r2SCAN+rVV10 predicts that 121Sb Mössbauer spectroscopy of LaPtSb (space group P6₃/mmc) has a δ_IS (Sb, rel. to InSb) of 2.03 mm/s, an eQV_zz(Sb) of 6.36 mm/s, an EFG V_zz (Sb) of -14.5 ×10²¹ V/m² and a η_Q(Sb) of 0.00.

r2SCAN+rVV10 gives C₁₄H₂₂N₂Sn (space group Cmcm) a 5p-projected electron count per Sn site in the occupied bands of 1.5, a band center ε_5p − E_VBM of occupied Sn states of -2.49 eV, a 2p-projected electron count per C site in the occupied bands of 2.9 and a band center ε_2p − E_VBM of occupied C states of -6.04 eV.